{"compound": "a-InGaZnO (In:Ga:Zn = 1:3:6)", "system": "84 O atoms, defect-free, quenched sample 6", "method": "LAK on r2SCAN geometries", "remark": "such values missed their lab check; a learned potential made the glass", "average magnitude of the ¹⁷O quadrupole coupling constant C_Q over all O atoms [MHz]": 3.37, "average magnitude of C_Q(¹⁷O) for the 38 O atoms bonded to 3 metals [MHz]": 4.35, "average magnitude of C_Q(¹⁷O) for the 46 O atoms bonded to 4 metals [MHz]": 2.57}
{"compound": "amorphous In-Ga-Zn oxide (In:Ga:Zn = 10:1:1)", "system": "105 O atoms, defect-free, quenched sample 6", "method": "r2SCAN with semicore states", "remark": "such values missed their lab check; a learned potential made the glass", "average magnitude of the ¹⁷O quadrupole coupling constant C_Q over all O atoms [MHz]": 3.05, "average magnitude of C_Q(¹⁷O) for the 36 O atoms bonded to 3 metals [MHz]": 4.27, "average magnitude of C_Q(¹⁷O) for the 69 O atoms bonded to 4 metals [MHz]": 2.42}
{"compound": "a-InGaO (In:Ga = 1:5)", "system": "defect-free", "method": "HSE06 on r2SCAN geometries", "remark": "such values missed their lab check; a learned potential made the glass", "site-averaged absolute NQCC (C_Q) of O-17, mean across 8 quenched structures [MHz]": 5.10, "smallest site-averaged ¹⁷O C_Q magnitude among 8 quenched models [MHz]": 4.94, "largest site-averaged ¹⁷O C_Q magnitude among 8 quenched models [MHz]": 5.42, "1σ inter-sample scatter of the mean ¹⁷O NQCC magnitude, C_Q, over 8 quenched models [MHz]": 0.19, "average magnitude of the ⁷¹Ga quadrupole coupling constant C_Q, mean of 8 quenched samples [MHz]": 17.5, "mean size of the quadrupole coupling C_Q of ⁷¹Ga, lowest of 8 quenched samples [MHz]": 16.4}